formula; space group; system; method; remark; substitution energy [eV]
Zr3Fe2Cu2P4; P-3m1; hafnium on the zirconium site (next to 6 Cu and 6 P), 1 in 9; SOGGA11; -; 0.44
Ti5Co3; P4/mmm; palladium on the cobalt site (13-fold site), 1 in 12; SOGGA; doubtful: it includes the strain energy of another functional's geometry; -0.12
Ba2LaNbO6; C2/m; bismuth on the niobium site, 1 in 4; PET-OMat-S (machine-learned potential); -; 6.06
CdHg2ZnS4; P3m1; antimony on the cadmium site, 1 in 4; r²SCAN+rVV10; -; 3.05
Y3BiO6; R-3; lanthanum on the yttrium site, 1 in 12; DFT (PBEsol); doubtful: the cell isn't fully relaxed; 0.43
Sc5Pt4Sn; P4/mmm; titanium on the scandium site (site 3 of 3), 1 in 20; PET-OMAD-S (machine-learned potential); -; 1.01
ZrZn3; P63/mmc; tungsten on the zirconium site, 1 in 6; HSE06 hybrid DFT; doubtful: it includes the strain energy of another functional's geometry; 2.70
Mo2VSe2Te4; P3m1; antimony on the selenium site (site 1 of 2), 1 in 8; PET-OMat-S (machine-learned potential); doubtful: it includes the strain energy of another functional's geometry; 1.59
Sr3InCrO6; R-3c; cadmium on the indium site, 1 in 4; DFT (PBEsol); not the ground state; 0.78
MgRuAs; P4/nmm; iron on the ruthenium site, 1 in 8; r2SCAN meta-GGA; -; 0.99
MgAl2O4; I41/amd; selenium on the magnesium site, 1 in 4; DFT-LDA; doubtful: it includes the strain energy of another functional's geometry; 8.30
ScAgV2O7; C2; molybdenum on the vanadium site, 1 in 6; WC; doubtful: it includes the strain energy of another functional's geometry; 2.59
Hf5BN4; I4/m; Se substituting for N, 1 in 12; r2SCAN meta-GGA; doubtful; 4.16
Pt7Ag5; P2/m; gold on the silver site (next to 5 Ag and 7 Pt), 1 in 10; MACE-MPA-0 (machine-learned potential); -; -0.03
SnGe2Si9; Cm; gallium on the tin site, 1 in 4; HSE06 hybrid DFT; doubtful: it includes the strain energy of another functional's geometry; 0.19
CuBS2; I-42d; Ni substituting for Cu, 1 in 8; DFT (PBEsol); -; 0.37